Calculated properties

Crystal & Case & Functional & Remark & Result \\
\hline
amorphous SiO2 of ordinary density, built by bond switching & reaction Si-O + H2 → Si-H + H-O of one molecule with one Si-O bond, lowest found in a search over such bonds & rev-vdW-DF2 on r2SCAN+rVV10 geometries & the same calculation in r2SCAN+rVV10 missed its lab check on reaction energies; the glass is a bond-switching model & reaction energy (from the free gas and the empty glass, negative if favourable) 0.32 eV \\
reaction MoO(acac)2* → MoO(acac)* + acac* on Mo(111) & acac: acetylacetonate & RPBE//rev-vdW-DF2 & this method puts whole depositions too far uphill & reaction energy (each species adsorbed separately) -0.54 eV \\
Al(CH₃)₃(ads) → Al(CH₃)₂(ads) + CH₃(ads) on Al₃Ta(110) (Al termination, Ta precoverage 17.9 nm⁻²) & slab area 1.4 × 10⁻¹⁴ cm² per cell & RPBE//rev-vdW-DF2 & this method puts whole depositions too far uphill; an adsorbed state may be short-lived; it may split as it lands & reaction energy (each species adsorbed separately) -0.84 eV \\
CHN(C)CHCHN(ads) → CHCHN(ads) + CHNC(ads) on mixed-terminated (Co/Si) CoSi₂(110) & - & RPBE//rev-vdW-DF2 & not checked against measurements; the surface itself rearranges & reaction energy (each species adsorbed separately) -0.68 eV \\
H-elimination step cyclo[C(CH₃)CH₂CH₂CH₂CH₂]* → cyclo[C(CH₃)CH₂CH₂CH₂CH]* + H* on a HfN(100) slab with Hf/N termination & - & RPBE//rev-vdW-DF2 & not checked against measurements & reaction energy (each species adsorbed separately) 0.16 eV \\
NH(ad) → H(ad) + N(ad) on the Al-terminated D0₂₃ ZrAl₃(110) slab & - & rev-vdW-DF2 & not checked against measurements & reaction energy (each species adsorbed separately) 0.23 eV \\
the reaction AlH(CH3)2* → Al(CH3)2* + H* on Al/Rh-terminated RhAl(110) precovered with 5.9 Cl per nm² & 1.01 nm² cell & RPBE//rev-vdW-DF2 & this method puts whole depositions too far uphill; a bond is so stretched that an adsorbate may be little more than its pieces; the layer rearranges into a higher form than its reference, and a lower one may exist; it may split as it lands & reaction energy (each species adsorbed separately) -0.12 eV \\
the reaction Ni(tmeda)Cl2* → Ni(CH3N(CH3)CH2CHN(CH3)CH3)Cl2* + H* on Al-terminated NiAl(100) & tmeda: tetramethylethylenediamine & r2SCAN+rVV10//rev-vdW-DF2 & this method puts whole depositions too far uphill; may be bound too weakly, as this method favours another spin & reaction energy (each species adsorbed separately) -0.36 eV \\
elementary step cyclo[C(CH₃)(NCH₃)N(CH₃)SiH]* → cyclo[C(CH₃)(NCH₃)N(CH₃)Si]* + H* on the Ni(111) surface & - & RPBE//rev-vdW-DF2 & not checked against measurements; a bond is so stretched that an adsorbate may be little more than its pieces & reaction energy (each species adsorbed separately) -0.55 eV \\
β-Si₃N₄(0001) bearing 6.0 NH₂ groups and 6.0 NH groups per nm² & reaction N-SiH2(NHtBu)* + NH2 → N-SiH2(NH2)* + NHtBu (ligand's substitution by a radical; following N-H* + SiH2(NHtBu)2 → N-SiH2(NHtBu)* + tBuNH2; the grafted Si is bonded to one NH of the surface), slab model with a 1.50 nm² lateral cell & rev-vdW-DF2//r2SCAN+rVV10 & not checked against measurements & reaction energy (from the separated reactants to the separated products) -0.30 eV; reaction energy (from the separated reactants to the adsorbed products, before desorption) -0.63 eV; desorption energy of the gaseous product 0.33 eV \\
H/Ge(001)-(2×1), H-covered everywhere but the reaction site & reaction Cl* + H* → HCl(g) (recombinative desorption) at facing atoms of two dimer rows (Ge-Cl and Ge-H), slab model with a 2.56 nm² lateral cell & r2SCAN+rVV10 & not checked against measurements; a state with two lone dangling bonds may have a lower, spin-polarized form & reaction energy (to the separated products) 2.39 eV \\
CHCCHC(ads) → 2 CHC(ads) on Ir(100) & - & optB88-vdW//rev-vdW-DF2 & not checked against measurements & reaction energy (each species adsorbed separately) -0.22 eV \\
reaction Al(Me-amd)Cl₂* → AlCl₂* + Me-amd* on Al-terminated Ni₂Al₃(10-11) & Me-amd: N,N'-dimethylacetamidinate & optB88-vdW//rev-vdW-DF2 & this method puts whole depositions too far uphill & reaction energy (each species adsorbed separately) 0.24 eV \\
HI decomposition (HI* → H* + I*) over F-modified Rh(111) with 11.9 F adatoms per nm² & slab area 1.01 × 10⁻¹⁴ cm² per cell & rev-vdW-DF2 & not checked against measurements; an adsorbed state may be short-lived & reaction energy (each species adsorbed separately) -0.57 eV \\
hydrogen-free silicon oxycarbide glass with 9 atomic percent carbon (simulated as Si₄₂C₁₀O₆₄) & reaction Si-C + CH3OH → Si-OCH3 + H-C of one molecule with one Si-C bond, minimum from a search over such bonds & r2SCAN+rVV10 & this method missed its lab check on reaction energies; the glass is a bond-switching model & reaction energy (from the free gas and the empty glass, negative if favourable) -2.76 eV \\
Al(C₂H₅)I* → Al(C₂H₅)* + I* on Al/Cu-terminated η2-CuAl(001) (axes b < c < a) & - & rev-vdW-DF2 & this method puts whole depositions too far uphill & reaction energy (each species adsorbed separately) -0.05 eV \\
fragmentation SiFCH₃(a) → CH₃(a) + SiF(a) on (210)-oriented HfSi with silicon termination (axis convention b < c < a) & - & rev-vdW-DF2 & not checked against measurements & reaction energy (each species adsorbed separately) 0.89 eV \\
the reaction PtI* → Pt* + I* on Pt(111) & - & r2SCAN+rVV10//rev-vdW-DF2 & this method puts whole depositions too far uphill & reaction energy (each species adsorbed separately) 0.01 eV \\
the reaction Zr(CH3O)* → Zr* + CH3O* on Si-terminated ZrSi2(021) (axes c < a < b) & - & rev-vdW-DF2 & this method puts whole depositions too far uphill & reaction energy (each species adsorbed separately) 0.43 eV \\
Al₂SiO₅ in the amorphous state & reaction Si-O + H2 → Si-H + H-O of one molecule with one Si-O bond, avg. over 3 typical bond sites & r2SCAN+rVV10 & this method missed its lab check on reaction energies; a learned potential made the glass; the search is unsure in glasses with a metal; at some sites the attacked bond doesn't fully break & reaction energy (from the free gas and the empty glass, negative if favourable) 1.53 eV \\
dissociation of adsorbed CH₃CH₂OH into adsorbed CH₂CH₂OH and H on F-precovered Ru(0001) (11.8 F atoms per nm²) & slab area 1.02 × 10⁻¹⁴ cm² per cell & r2SCAN+rVV10//rev-vdW-DF2 & not checked against measurements & reaction energy (each species adsorbed separately) 1.44 eV \\
the reaction cyclo[C(CH3)(NCH3)N(CH3)SiH2]* → cyclo[C(CH3)(NCH3)N(CH3)SiH]* + H* on Ni/Si-terminated NiSi(010) (axes b < a < c) & - & rev-vdW-DF2 & not checked against measurements; a bond is so stretched that an adsorbate may be little more than its pieces & reaction energy (each species adsorbed separately) -0.56 eV \\
step AlCl₃(ad) + [Co(tmeda)Cl₂](ad) → AlCl₄(ad) + [Co(tmeda)Cl](ad) at the Al/Co-terminated (110) face of CoAl & tmeda: tetramethylethylenediamine & rev-vdW-DF2 & this method puts whole depositions too far uphill; a bond is so stretched that an adsorbate may be little more than its pieces & reaction energy (each species adsorbed separately) -1.03 eV \\
AlClI₃* → AlI₃* + Cl* on Al/Cu-terminated θ-CuAl₂(101) & - & r2SCAN+rVV10//rev-vdW-DF2 & this method puts whole depositions too far uphill & reaction energy (each species adsorbed separately) -0.93 eV \\